{"formula": "tetragonal YPt2Ge2", "sg": "P4/nmm, #129", "case": "neutral missing Ge atom (5-fold site), calculated in a cell of 30 atoms", "xc": "PBEsol", "electronic density of states near the Fermi level (within about 0.4 eV) [states/eV per atom]": 0.518}
{"formula": "Ba5Sr4Ca4", "sg": "P-1", "case": "Mg substituting for Sr, 1 in 8", "xc": "BEEF-vdW", "electronic density of states near the Fermi level (within about 0.4 eV) [states/eV per atom]": 1.429}
{"formula": "trigonal ordered Hf0.5Ti0.5S0.5Se1.5", "sg": "P3m1, #156", "case": "I substitutional on Se (site 6 of 6), substituted fraction x = 1/18", "xc": "LDA", "electronic density of states near the Fermi level (within about 0.4 eV) [states/eV per atom]": 0.389}
{"formula": "Nb2Zn3Ga", "sg": "R-3m", "xc": "HSEsol", "electronic density of states near the Fermi level (within about 0.4 eV) [states/eV per atom]": 0.327}
{"formula": "tetragonal Y4SnBi2", "sg": "I-42d, #122", "case": "Pb substitutional on Sn, substituted fraction x = 1/4", "xc": "r2SCAN+SOC", "electronic density of states near the Fermi level (within about 0.4 eV) [states/eV per atom]": 0.874}
{"formula": "tetragonal Hf2MoGe2", "sg": "P4/mbm, #127", "xc": "SCAN", "electronic density of states near the Fermi level (within about 0.4 eV) [states/eV per atom]": 0.307}
{"formula": "InGeGaTe3", "sg": "P3m1", "case": "neutral Te interstitial, 24-atom cell", "xc": "PBEsol", "electronic density of states near the Fermi level (within about 0.4 eV) [states/eV per atom]": 0.365}
{"formula": "monoclinic Ba4AgP", "sg": "P2/m, #10", "xc": "rSCAN", "electronic density of states near the Fermi level (within about 0.4 eV) [states/eV per atom]": 0.965}
{"formula": "GdFe2", "sg": "Fd-3m", "xc": "r²SCAN", "electronic density of states near the Fermi level (within about 0.4 eV) [states/eV per atom]": 0.806, "spin polarization ratio near the Fermi energy [%]": -58.03, "maximum local spin moment [Bohr magnetons]": 6.514}
{"formula": "tetragonal Ti4Ru5Al", "sg": "P4/mmm, #123", "case": "Hf substitutional on Ti (14-fold site), 5% Hf substitution", "xc": "r2SCAN+SOC", "electronic density of states near the Fermi level (within about 0.4 eV) [states/eV per atom]": 0.260}
{"formula": "trigonal Si5C3", "sg": "P3m1, #156", "case": "neutral C-on-Si antisite defect (site 5 of 5), calculated in a cell of 32 atoms", "xc": "HSE06", "electronic density of states near the Fermi level (within about 0.4 eV) [states/eV per atom]": 0.096}
{"formula": "orthorhombic Ta4PdIr11", "sg": "Ama2, #40", "case": "two solute atoms far from each other", "xc": "rev-vdW-DF2", "electronic density of states near the Fermi level (within about 0.4 eV) [states/eV per atom]": 0.403}